First-principles data

We ran PET-OMAD-S (machine-learned potential) on Ba₂SeSr₂Te₃ (Cmmm) and found that its cell volume per atom is 37.4 Å³ per atom.
We ran HSE06+D3(BJ) on an atomically thin sheet of AgF₁₂Sb₂ (P-1) (1 layer) and found that its work function Φ is 10.25 eV.